Computed values

trigonal AlSiCN (P3m1); DD-r²SCANH; theoretical band gap: 5.04 eV
orthorhombic YGeSbTe₄ (Pnma), temperature: 900, bands: hse06, carriers: holes, doping: 19; AMSET without the carriers' screening of phonons (r²SCAN's bands fitted to HSE06's, with spin-orbit coupling); Seebeck coefficient with 10¹⁹ holes per cm³ at 900 K by AMSET: 317 μV/K; peak power factor with holes at 900 K by AMSET: 12.2 μW/(cm K²); peak power factor with holes at 900 K by AMSET along the best axis: 23.0 μW/(cm K²); ratio of the best axis's peak power factor with holes at 900 K by AMSET to the worst axis's at that doping: 6.2; peak figure of merit with holes at 900 K for an assumed lattice: 0.77
LiYMgWN4 (I-4); DFT (r2SCAN); static dielectric constant: 16.0
monoclinic CsB₂PO₆ (C2/c); DFT (r2SCAN); theoretical band gap: 5.99 eV
monoclinic K₄CuIn₅Se₁₀ (Cc); DFT (r2SCAN); formation energy: -0.97 eV/atom
tetragonal CuGaSi₂As₄ (I4̄2m); DFT (r2SCAN); formation energy: -0.18 eV/atom
orthorhombic Hf₆Ti₃Ta₃WAl₈ (Cmm2); DFT-PBEsol; formation energy: -0.32 eV/atom
Y5Ni4AuSnSb4 (I-4), temperature: 300; Boltzmann equation in PET-MAD, on a structure that the potential relaxed and DFT didn't; share of the lattice thermal conductivity that is tunnelling between modes at 300 K by the Boltzmann equation in a learned potential: 7.00 %; share of the heat-carrying phonons' scattering that is by four-phonon collisions at 300 K by the Boltzmann equation in a learned potential: 4.0 %; free path beyond which half of the heat is carried at 300 K by the Boltzmann equation in a learned potential: 33.7 nm; lattice thermal conductivity along a at 300 K by the Boltzmann equation in a learned potential: 2.69 W/(m K); lattice thermal conductivity along b at 300 K by the Boltzmann equation in a learned potential: 2.69 W/(m K); lattice thermal conductivity along c at 300 K by the Boltzmann equation in a learned potential: 3.05 W/(m K)
NbB2 (I41/amd); DFT (r2SCAN); phonon-limited resistivity at 300 K: 9.4 μΩ cm; vs measured: NbB2 (P6/mmm): resistivity 12 μΩ cm (293 K)
orthorhombic BaAu₂SnTe₄ (C222₁); DD-RSH-CAM with spin-orbit coupling; theoretical band gap: 1.13 eV
tetragonal YTaRu₂Os₂Sn₂ (P4̄m2); hybrid DFT (HSE06); theoretical band gap: 0.48 eV
pyrochlore bismuth pyrotitanate; HSE06, on the structure from r²SCAN+rVV10; electronic permittivity in HSE06: 6.64
trigonal ScSnS₃ (P3₁12); DFT (r2SCAN); bulk modulus: 43 GPa
rhombohedral Sb₄Se₅S (R3m), temperature: 600, bands: hse06, carriers: holes, doping: 19; r²SCAN's bands fitted to HSE06's (with spin-orbit coupling); band gap of the bands used, in HSE06 with spin-orbit coupling: 0.33 eV
cubic PtSbAs (P2₁3), (100) facet; r²SCAN+rVV10; surface energy: 1.24 J/m2
Na4Cu2TiGeO8 (P-1); r²SCAN+U, with HSE06's ε∞; highest vibration at Γ, with the longitudinal shift: 673 cm⁻¹; static birefringence: 1.88
monoclinic Cs₂SnTe₃ (P2₁/c), temperature: 300; r²SCAN+rVV10; lattice thermal conductivity in its best direction at 300 K by the Boltzmann equation in r2SCAN: 0.22 W/(m K); mean lattice thermal conductivity with one isotope of each element at 300 K by the Boltzmann equation in r2SCAN: 0.19 W/(m K); share of the heat-carrying phonons' scattering that is by four-phonon collisions at 300 K by the Boltzmann equation in r2SCAN: 16.2 %; free path beyond which half of the heat is carried at 300 K by the Boltzmann equation in r2SCAN: 10.4 nm; lattice thermal conductivity along a at 300 K by the Boltzmann equation in r2SCAN: 0.17 W/(m K); lattice thermal conductivity along b at 300 K by the Boltzmann equation in r2SCAN: 0.19 W/(m K)
CsHf2V3O12 (R-3c); r²SCAN+U; volume: 17.0 Å³/atom
α-silver gallate (R3̄m), carriers: electrons; PBEsol, with HSE06's band energies; electron mobility from full matrix elements, along the best axis: 450 cm²/(V s); electron mobility in the basal plane, where the crystal is tetragonal, trigonal or hexagonal: 240 cm²/(V s); electron mobility along c: 450 cm²/(V s); weighted electron mobility, the mobility times the density-of-states mass to the power 3/2: 73 cm²/(V s); momentum relaxation time of electrons: 66 fs; size of the Seebeck coefficient with 10¹⁸ electrons per cm³, by that model: 320 μV/K
monoclinic TlEr₂TaW₂O₁₂ (C2/c); PBE0; formation energy: -2.72 eV/atom
orthorhombic KInBi₃P (Pnma); DFT (r2SCAN); bulk modulus: 24 GPa
trigonal MoSiSe₂S₂ (P3m1); rev-vdW-DF2; volume: 19.5 Å³/atom
hexagonal Rh₃Sn₂Ge (P6̄), (0001) facet; DFT (r2SCAN); surface energy: 1.25 J/m2
orthorhombic Ba₂BiO₂(AsO₄) (Cmc2₁); hybrid DFT (HSE06); theoretical least direct gap: 4.10 eV; theoretical band gap with spin-orbit coupling: 3.81 eV; density: 5.66 g/cm³; energy above competing phases: 26 meV/atom
tetragonal PdAg₃H (P4/mmm); DFT (r2SCAN); net magnetic moment: 0.00 μB/atom
orthorhombic chromium(VI) oxide (Pnma), (201) facet, spin-unpolarized; r²SCAN+rVV10; surface energy: 0.23 J/m2
orthorhombic Be₂NiO₃ (Cmc2₁); DFT (r2SCAN); largest atomic moment: 1.59 μB; magnetisation: 0.00 T; lead of parallel spins over the best other order: -50 meV per magnetic atom
AgGeTaO5 (C2/c); at 0 K, the Pockels tensor; largest clamped Pockels coefficient r: 0.00 pm/V; largest clamped n³r over the permittivity along the field: 0.00 pm/V; clamped n³r in the best direction: 0.0 pm/V
monoclinic LiBa₄AgRe₂N₈ (Pm); DFT (r2SCAN); formation energy: -0.85 eV/atom
Gd3W2P3N12 (Ia-3d); DFT (r2SCAN); bulk modulus: 232 GPa
cubic PtInSb (F4̄3m); r²SCAN+rVV10; theoretical band gap: 0.00 eV
Nd3MoCr2B12 (C2/m), (133) surface; DFT (r2SCAN); work function: 3.68 eV